We ran r²SCAN+SOC on Co<sub>2</sub>TaTiSi<sub>2</sub> (space group Amm2) ((010) plane strained biaxially by -2.4%) and found that its near-Fermi-level density of states (DOS, window half-width ≈ 0.2 eV) is 0.708 states/eV per atom, its energy difference ΔE with respect to the unstrained lattice is 6.329 meV per atom and its mean biaxial stress (tension positive) is -3.171 GPa.
When Zn<sub>3</sub>Hg<sub>2</sub>SSe<sub>4</sub> (space group R3m) ((11-20) plane strained biaxially by +1.2%) is calculated with PET-OMAD-S (machine-learned potential), the volume is 24 Å³/atom.
We ran hybrid DFT (HSE06) on Ta<sub>2</sub>AlScO<sub>8</sub> (space group Cmmm) and found that its calculated electronic band gap is 4.0 eV.
We ran DFT-PBEsol on Zn<sub>4</sub>MgSe<sub>5</sub> (space group R3m) and found that its volume is 23 Å³/atom.
When BiAgCd (space group P6<sub>3</sub>mc) is calculated with vdW-DF-cx+U, the near-Fermi-level density of states (DOS, window half-width ≈ 0.2 eV) is 0.395 states/eV per atom.
We ran DFT (r2SCAN) on AgAuS<sub>4</sub> (space group P2/c) and found that its orientationally averaged effective hole mass (harmonic average) is 0.499 m0, its Voigt–Reuss–Hill shear modulus is 19.21 GPa, its Hill Young's modulus E<sub>H</sub> is 50.20 GPa, its Poisson's ratio (Hill) is 0.306 and its longitudinal wave velocity of the polycrystalline aggregate is 3.460 km/s.
When LiSc2NbO6 (space group R3) is calculated with hybrid DFT (HSE06), the softest optical mode frequency at q = 0 (negative if unstable) is 157.6 cm⁻¹.
When HfNbAs (space group P4/nmm) is calculated with DFT (r2SCAN), the near-Fermi-level density of states (DOS, window half-width ≈ 0.2 eV) is 0.535 states/eV per atom, the unscreened plasma energy averaged over polarisation directions is 4.317 eV, the basal-plane Drude plasma energy ħω_p is 4.699 eV, the intraband plasma energy for polarisation parallel to the c axis is 3.429 eV, the direction-averaged resistivity scaling figure of merit (ρ<sub>0λ</sub>) is 14.57 10⁻¹⁶ Ω m² and the in-plane ρ<sub>0</sub> × λ (⊥ c) is 13.02 10⁻¹⁶ Ω m².